1. wurtzite AlN [P63mc], Mn on Al's site, net spin 2 μB at charge +2 and 3 μB at charge +1: HISS (remark: such values missed their lab check) photoluminescence linewidth at 0 K for recombination of a conduction-band electron with the defect in charge state +2 0.68 eV
2. monoclinic HfO2 [P21/c], Nb on Hf's site next to interstitial H, net spin 0 μB at charge 0 and 1 μB at charge -1: DD-r2SCAN (remark: the host also self-traps holes; such values missed their lab check) emission linewidth at 0 K for hole capture by the -1 charge state 0.54 eV
3. A-type lanthanum oxide, native O interstitial, spin-polarized, total moment 1 μB at charge state -1 and 0 μB at charge state -2: hybrid DFT (HSE06) (remark: one charge is never the lowest (negative U); such values missed their lab check) photoluminescence linewidth at 0 K for recombination of a conduction-band electron with the defect in charge state -1 0.50 eV
4. monoclinic ZrO2 [P21/c], Se on O's site, on the O site with 3 Zr neighbours at a mean 2.09 Å, net spin 1 μB at charge +3 and 0 μB at charge +2: hybrid DFT (HSE06) (remark: it has rearranged away from the named sites; one charge is never the lowest (negative U); such values missed their lab check) photoluminescence linewidth at 0 K for recombination of a conduction-band electron with the defect in charge state +3 0.53 eV
5. gallium nitride (GaN), H-Fe pair (Hᵢ–Fe_Ga), μ_tot(q = +1) = 5 μB, μ_tot(q = 0) = 4 μB, q = 0 in a metastable atomic configuration: DD-r2SCAN (remark: a lower electronic state was found; such values missed their lab check) photoluminescence linewidth at 0 K for recombination of a conduction-band electron with the defect in charge state +1 0.45 eV, emission linewidth at 0 K for hole capture by the 0 charge state 0.36 eV
6. 4H-silicon carbide, H-vacancy pair (Hᵢ–V_C), k configuration on the C sublattice, M(q = 0) = 1 μ_B, M(q = -1) = 0 μ_B: DD-r2SCAN (remark: such values missed their lab check) emission linewidth at 0 K for hole capture by the -1 charge state 0.41 eV
7. alpha-quartz silica [P3₂21], Sn-Al pair (Sn_Si–Al_Si), spin-polarized, total moment 1 μB at charge state 0 and 0 μB at charge state -1: hybrid DFT (HSE06) (remark: the pair isn't bound at some charges; such values missed their lab check) photoluminescence linewidth at 0 K for recombination of a conduction-band electron with the defect in charge state 0 0.65 eV
8. corundum (alumina), La-for-Al substitution, spin-polarized, total moment 1 μB at charge state +1 and 0 μB at charge state 0: HISS (remark: such values missed their lab check) photoluminescence linewidth at 0 K for recombination of a conduction-band electron with the defect in charge state +1 0.83 eV
9. diamond cubic Si [Fd-3m], Al on Si's site next to Pt on Si's site, net spin 0 μB at charge +1 and 1 μB at charge 0: HISS (remark: such values missed their lab check) photoluminescence linewidth at 0 K for recombination of a conduction-band electron with the defect in charge state +1 0.11 eV, emission linewidth at 0 K for hole capture by the 0 charge state 0.10 eV
10. zinc-blende GaAs [F-43m], Au on Ga's site, net spin 1 μB at charge -1 and 0 μB at charge -2: HISS (remark: such values missed their lab check) photoluminescence linewidth at 0 K for recombination of a conduction-band electron with the defect in charge state -1 0.11 eV, emission linewidth at 0 K for hole capture by the -2 charge state 0.11 eV
11. anatase titanium dioxide [I4₁/amd], N-for-O substitution, μ_tot(q = +1) = 0 μB, μ_tot(q = 0) = 1 μB, q = +1 in a metastable atomic configuration: DD-r2SCAN (remark: one charge is never the lowest (negative U); a lower electronic state was found; such values missed their lab check) photoluminescence linewidth at 0 K for recombination of a conduction-band electron with the defect in charge state +1 0.58 eV
12. rutile GeO2 [P42/mnm], Ir on Ge's site, net spin 2 μB at charge +1 and 1 μB at charge 0: DFT (r2SCAN) (remark: such values missed their lab check) photoluminescence linewidth at 0 K for recombination of a conduction-band electron with the defect in charge state +1 0.54 eV